First-principles data

Pt6SnTi (space group P4/mmm) by optB88-vdW → enthalpy of formation -0.62 eV atom⁻¹
CaGe2Pt (space group R-3m), on the lattice of BaPtGe2 by LDA → density of states N(E) averaged over approximately EF ± 0.2 eV 0.323 states/eV per atom, mean Fermi speed 7.084 10⁵ m/s